With r2SCAN+rVV10//rev-vdW-DF2, we obtain for the reaction Mo((CH3)3CN)2(N(CH3)2)2* → Mo((CH3)3CN)2(CH3NCH2)(N(CH3)2)* + H* on Mo(110) precovered with 4.6 O per nm² (1.75 nm² cell) (remark: the same calculation in rev-vdW-DF2 missed its lab check on clean surfaces' barriers) an activation barrier from the adsorbed reactant of 0.48 eV, an energy of the transition state relative to the gas-phase reactant of -4.23 eV and an energy of the transition state less that on the clean surface, both relative to the gas of 0.59 eV.

Calculations on the (P_C–v_C) defect complex in 4H-silicon carbide (lowest-energy structure taken separately for each charge) with DD-r2SCAN (remark: not checked against measurements) yield a lowest principal value of the elastic dipole (positive if it expands the crystal) (charge +2, Fermi level at the valence band top) of 7.1 eV, a middle principal value of the elastic dipole (positive if it expands the crystal) (charge +2, Fermi level at the valence band top) of 12.5 eV and a highest principal value of the elastic dipole (positive if it expands the crystal) (charge +2, Fermi level at the valence band top) of 24.9 eV.

Calculations on one titanium atom on an unsupported 1H-MoS2 monolayer with two neighbouring sulfur vacancies on the upper side (adsorption site on approach from below) with r2SCAN+rVV10 yield a Bader charge of Ti of 1.32 e, a Hirshfeld moment of Ti of 1.77 μB, a net spin moment of 2 μB, a shortest Ti-S distance of 2.37 Å and a shortest Ti-Mo distance of 3.03 Å.

Calculations on gaseous AlH(SH) (name: hydrido(sulfanyl)aluminium) with ωB97M-V without VV10//ωB97X-D3(BJ) yield a dipole moment of 1.50 D.

With RPBE//rev-vdW-DF2, we obtain for the reaction Si2Cl6* → 2 SiCl3* on Si-terminated hexagonal MoSi2(10-11) (remark: a lower path, on which other bonds change too, may exist; only an estimate, as no saddle converged; the reactant is unbound in this method, so this means little) an activation barrier from the adsorbed reactant of 1.79 eV.

Calculations on the reaction Rh(CH2CHCH2)(CO)2* → Rh(CH2CHCH2)(CO)* + CO* on Si-terminated MnP-type RhSi(011) (axes b < a < c) with r2SCAN+rVV10//rev-vdW-DF2 (remark: this method puts whole depositions too far uphill) yield a reaction energy (each species adsorbed separately) of -0.16 eV.

Calculations on polar orthorhombic (Pca21) HfO2 with Lu on 6.25% of the cation sites and compensating vacancies on 1.56% of the O sites ((001) film at 0% biaxial strain, one quasi-random Hf30Lu2O63 cell) with r2SCAN+rVV10 yield a mean Bader charge of Lu of 2.21 e, a mean Bader charge of Hf of 2.73 e and a mean Bader charge of O of -1.37 e.

Calculations on gaseous TaH (name: tantalum monohydride) with B2GP-PLYP-D3(BJ)//ωB97X-D3(BJ) (remark: a ground state's spin is unsure) yield an electronic energy of the quintet relative to the triplet of 0.15 eV.

With rev-vdW-DF2, we obtain for decomposition of adsorbed Ti(NH2)(HI)I to adsorbed Ti(NH2)I and adsorbed HI on N/Ti-terminated TiN(100) (remark: this method puts whole depositions too far uphill) a reaction energy (each species adsorbed separately) of 0.21 eV.

Calculations on HCl/Co(0001), clean surface (associative (non-dissociative) adsorption at 1.19 nm⁻²) with vdW-DF2 (remark: the same calculation in r2SCAN+rVV10 missed its lab check; at best metastable, as a reacted form is lower in r2SCAN+rVV10) yield an adsorption energy (negative if bound) of -0.17 eV.

Calculations on a surface Al atom (bonded to 9 Al, and to P of the adsorbate; 0.2 Å above the adsorbate-free surface's top heavy atom) beside intact adsorbed PH3 on adsorbate-free Al (111) facet (adsorbed at an areal density of 0.91/nm²) with r2SCAN on r2SCAN+rVV10 geometries yield a Bader charge of Al (ground state) of 0.42 e and a Bader charge of Al (with the core hole, counting its charge) of -0.92 e.

Calculations on an O atom (bonded to 3 In; 3.13 Å from the defect) at an O vacancy holding two H (charge 0; as two H on metals; the missing O was bonded to 4 In; nearest metals In at 2.1 Å, In at 2.2 Å, In at 2.7 Å, In at 3.0 Å and In at 3.5 Å) in amorphous InZnO_x (In/Zn = 2/1) with DFT-r2SCAN (remark: not checked against measurements; a learned potential made the glass; the structure isn't a minimum in HSE06; with the core hole its sign may differ) yield an initial-state O 1s binding-energy shift (relative to its element's mean in the defect-free film) of -0.11 eV and an initial-state O 1s binding-energy shift (relative to the same atom without the defect) of 0.03 eV.

Calculations on Fe on Hf's site in free-standing monolayer 1T-HfS2 with rev-vdW-DF2 (remark: such values missed their lab check) yield a transition level above valence band (0/-1) of 0.94 eV, a transition level below conduction band (0/-1) of 0.28 eV, a transition level relative to the vacuum level (0/-1) of -5.58 eV, a transition level above valence band (-1/-2) of 1.40 eV, a transition level below conduction band (-1/-2) of -0.18 eV and a transition level relative to the vacuum level (-1/-2) of -5.12 eV.

With DFT-HSE06, we obtain for Ga on As's site in zinc-blende GaAs (F-43m) (charge +1, spin 3/2, about Td symmetry, nucleus: As with 4 Ga at 2.44 to 2.47 Å, 4.03 Å from the atom with the most spin, mean of 12 alike) (remark: the ground state is unsure) a quadrupole coupling eQVzz/h of ⁷⁵As of 19.5 MHz, a field-gradient asymmetry η of 0.21, a net spin on the atom (in its Voronoi cell) of 0.058 electrons, a net s spin on the atom (in its PAW sphere) of 0.002 electrons, a net p spin on the atom (in its PAW sphere) of 0.032 electrons and a net d spin on the atom (in its PAW sphere) of 0.001 electrons.

Calculations on NO on Al/Ni-terminated NiAl(110) with detailed balance with unit sticking on optB88-vdW//rev-vdW-DF2 (remark: the same calculation in rev-vdW-DF2 missed its lab check on binding energies) yield a log10 of the desorption rate constant in s⁻¹ (200 °C) of -4.8, a log10 of the desorption rate constant in s⁻¹ (300 °C) of -1.1 and a log10 of the desorption rate constant in s⁻¹ (400 °C) of 1.5.

Calculations on the reaction Si2H6* + Cl* → SiH3SiH2* + HCl* on Si-terminated PtSi(011) (axes b < a < c) with r2SCAN+rVV10//rev-vdW-DF2 (remark: not checked against measurements) yield a reaction energy (each species adsorbed separately) of 0.58 eV.